r2SCAN with HSE06 band edges gives O vacancy in smithsonite (ZnCO3) (R-3c) (in the growth that favours it most) a ΔHf (EF = E_VBM + Eg/2) of 2.60 eV. r2SCAN with HSE06 band edges predicts that Cl replacing O (Cl_O) in Ag1 O5 P1 Sn1 (No. 15) (defect on 4e at 0, 0.08, 0.25, at the chemical potentials of the phases the host would decompose to) (remark: further charges may be stable) has a ΔHf (EF = E_VBM + Eg/2) of 3.03 eV.